Simulation summary

According to DFT (r2SCAN), dissolved Ca in RhSi in Pnma, No. 62 (rich limits set by the pure elements or spontaneous vacancies, ignoring other compounds) (remark: this method missed its lab check; this route is in doubt) has an equilibrium activation energy of diffusion by Si vacancies, from its most stable site (Rh-rich) of 2.09 eV and an equilibrium activation energy of diffusion by Si vacancies, from its most stable site (Si-rich) of 4.52 eV.